Simulation summary

* decomposition of adsorbed AlH2(CH3) to adsorbed AlH2 and adsorbed CH3 on Al/Sc-terminated Al3Sc(111): optB88-vdW//rev-vdW-DF2 (remark: the same calculation in rev-vdW-DF2 missed its lab check) transition-state energy relative to the adsorbed reactant 0.82 eV, E_TS − E(gas-phase reactant) -1.11 eV